Calculated properties

## Si2N2O (Cmc21), Sb on Si's site, charge 0, spin 1/2, about C1 symmetry, nucleus: N with 2 Si at 1.71 to 1.72 Å and 1 Sb at 2.02 Å, 2.02 Å from the atom with the most spin
HSE06 results
principal component of A(¹⁴N) with the smallest absolute value: 6.17 MHz
intermediate-magnitude principal value of the ¹⁴N hyperfine tensor: 6.36 MHz
largest-magnitude principal value of the ¹⁴N hyperfine tensor: 9.39 MHz
part of the ¹⁴N hyperfine constant a_iso due to core-electron spin polarization: -0.63 MHz